AsH3 on the chlorinated rutile TiO2(110) surface carrying 2.6 terminal and 2.6 bridging Cl atoms per nm², 0.87 intact molecules per nm² / r2SCAN+rVV10 / min. d(As–Ti), adsorbate As to surface Ti 2.83 Å / largest change in d(As–H) from the free to the adsorbed molecule -0.019 Å